Computed values

With HSE06, we obtain for KSnSbAs2 (R3m, rhombohedral) a theoretical least direct gap of 0.46 eV and a density of 4.93 g/cm³.